DFT results

Task: estimate the r²SCAN on r²SCAN+rVV10 geometries result for a C atom (in a molecule with no bond to the surface; bonded to 2 H, C and Si) of intact adsorbed Si(nPr)(OMe)3 on low-cristobalite SiO<sub>2</sub> (101) facet terminated by single silanols at 4.9/nm² (adsorbed at a surface density of 0.61 × 10¹⁴ per cm²).
Answer: ground-state QTAIM charge of C -0.74 e, QTAIM charge of C in the presence of the core hole, including the hole's charge -1.41 e and screening electrons gained by the adsorbate with the core hole (Bader count, which overstates charge transfer) 0.06

Q: What does r²SCAN on r²SCAN+rVV10 geometries give for a C atom (bonded to H and 2 C) of intact adsorbed hexafluoroacetylacetone (enol) on hydroxylated hexagonal La<sub>2</sub>O<sub>3</sub>(0001) (10.0 OH/nm²) (adsorbed at a surface density of 0.83 × 10¹⁴ per cm²) (remark: one of several forms of this termination; the surface is metastable, as it has a lower form; a bond of the surface opens)?
A: The ground-state QTAIM charge of C is 0.03 e.